| formula | system | method | remark | angle of its flight from the normal (as the HfF3O comes clear) [degrees] | kinetic energy of its lateral motion (as the HfF3O comes clear) [eV] | kinetic energy of its rotation and vibration (as the HfF3O comes clear) [eV] | kinetic energy of the slab (as the HfF3O comes clear) [eV] | largest displacement in the slab (as the HfF3O comes clear) [Å] |
|---|---|---|---|---|---|---|---|---|
| amorphous HfO2 with 6.7 OH per nm², then modified (OH replaced by F: 6.7 per nm²) | recoil ejection of HfF from the surface, kick along the outward normal to the group HfF as a whole, which has 2 Hf-O and 3 Hf-F bonds to the surface and whose Hf lies 1.90 Å below the highest atom, 1.19 nm² cell at 0 K, one trajectory after a recoil of 16.91 eV | r²SCAN molecular dynamics | a learned potential made the glass | 18 | 0.15 | 1.57 | 1.72 | 1.33 |